Computed values

Formula  Space group  Case  Method  Result
ZrNbN2  P63/mmc  (10-13) surface  r²SCAN  WF 2.96 eV
Sc2LaBaTlSe2S4(110)  Cc  -  r²SCAN  surface energy per unit area 0.45 J m-2
Ti5Li2N6  R-3m  -  PBEsol  shear modulus μ 154 GPa; Young modulus 363 GPa
GaNaGeSe4  I-4  -  r2SCAN, static, by perturbation theory  largest zero-frequency second-harmonic coefficient d for co-polarized fields 26.44 pm/V; powder average of the second-order non-linear coefficient d at zero frequency 19.35 pm/V
Ac4Ge3  I-43d  -  r²SCAN  magnetization M 0.00 μB/atom
OsSiS  Pmn21  -  r2SCAN+rVV10  K0 191 GPa
tetragonal perovskite rubidium tantalate  P4mm  temperature: 300  r²SCAN  c-axis κ_lat at room temperature from first-principles Boltzmann transport (r²SCAN) 4.12 W/m-K
GaBiYSbO7  Ima2  -  r²SCAN  formation energy -2.21 eV atom⁻¹